DFT results

When a Ni_Be center (4-fold site) in Be₂CaGe₂ in Cmme (1 in every 12 substituted) is calculated with revPBE (remark: doubtful: it includes the strain energy of another functional's geometry), the substitutional energy is -0.28 eV.

When a Co_Ni center in Cu₂Ni in Fm-3m (1 in every 8 substituted) is calculated with LDA, the substitutional energy is 0.74 eV.